DFT results

At the hybrid DFT (HSE06) level, Li2Mn(CO3)(PO4) (space group P21/m) shows a computed smallest valence-to-conduction band separation at the same k-point of 2.94 eV. At the DFT (r2SCAN) level, orthorhombic Ca$_3$SeS$_2$ (space group Immm, No. 71) shows a selenium electric field gradient (V$_{zz}$) of 1.24 ×10²¹ V/m², a selenium electric field gradient (EFG) asymmetry parameter of 0.07, a sulfur electric field gradient (V$_{zz}$) of -0.28 ×10²¹ V/m², a sulfur electric field gradient (EFG) asymmetry parameter of 0.52, a S NQCC (absolute value) of 0.469 MHz and a highest S NQR frequency of 0.245 MHz. According to DFT (r2SCAN), tetragonal YTiSb (space group P4/nmm, No. 129) has an average Bader charge of Y of 1.44 e, an average Bader charge of Ti of 0.71 e and an average Bader charge of Sb of -2.15 e. At the DFT (r2SCAN) level, the 119Sn Mössbauer spectrum of tetragonal Nb$_2$NiSn (space group P4/mmm, No. 123) shows a δ$_{IS}$ (Sn, rel. to CaSnO$_3$ or SnO$_2$) of 1.41 mm/s, a tin quadrupole splitting Δ of 1.00 mm/s, a tin electric field gradient (V$_{zz}$) of -12.1 ×10²¹ V/m² and a tin electric field gradient (EFG) asymmetry parameter of 0.00. According to DFT (r2SCAN), orthorhombic Ca$_3$Pd (space group Cmcm, No. 63) has an absorption cross section per unit volume of a small sphere in water from 400 to 700 nm of 54 μm²/μm³ and an absorption cross section per unit volume of a small sphere in water from 700 to 1350 nm of 5.3 μm²/μm³. At the r²SCAN+rVV10 level, Rb3NdTb2S6 (space group C2/m) shows a m$_h$* (∥ b) of 0.64 m₀, an a-axis hole mass m$_h$,a of 0.64 m₀ and a hole effective mass perpendicular to the ab plane of 4.1 m₀. According to r²SCAN + spin-orbit coupling, orthorhombic C$_{12}$H$_{23}$N$_2$P (space group Cmc2$_1$, No. 36) has a spin-splitting energy ΔE (VB) of 0.00 meV and a SOC-induced conduction-band spin splitting of 0.00 meV. At the DFT (r2SCAN) level, tetragonal Nb$_2$B (space group I4/mcm, No. 140) shows an avg. Im ε$_{inter}$ for λ from 800 to 2500 nm of 39. At the hybrid DFT (HSE06) level, orthorhombic Sr$_5$Sb$_4$ (space group Cmce, No. 64) shows a computed smallest valence-to-conduction band separation at the same k-point of 0.98 eV, a computed SOC-corrected band gap of 0.55 eV and a computed lowest direct energy gap with spin–orbit effects of 0.89 eV. According to DFT (r2SCAN), Sr2CaPd4In3 (space group P-4m2) has an enthalpy of formation of -0.68 eV atom⁻¹. According to hybrid DFT (HSE06), tetragonal Al$_2$SbSe$_4$ (space group P4/nnc, No. 126) has a computed band gap E$_g$ of 2.70 eV. According to r²SCAN+rVV10 shifted to the HSE06 gap, monoclinic C$_{16}$H$_{13}$ClOS (space group Cc, No. 9) has a static refractive index n(0) of 1.97, an optical permittivity ε$_{opt}$ of 3.87, an index of refraction n for 589 nm light of 2.18, an optical birefringence (λ → ∞) of 0.744, a birefringence at a wavelength of 589 nm of 1.161 and a threshold energy for direct absorption of 1 per micrometer of 2.72 eV.